First-principles data

With PET-OMat-S (machine-learned potential), we obtain for V_K^0 in KCsO [F-43m] (48-site supercell, all Δμ = 0 relative to the elemental phases) a formation energy of -0.28 eV.
With PBE, we obtain for the (11-20) surface of PbSnSTe [R3m] (8.8 Å film) an electron affinity of 3.59 eV.
With PET-OMat-S (machine-learned potential), we obtain for the L12 NiFe3 (111) surface (d_slab = 6.0 Å) a surface energy of 2.14 J/m².
Calculations on S substituting for Te in Sb3TeSe2 [P-3m1] (1 in 8) with HSE03 yield a computed gap between filled and empty levels of 0.154 eV.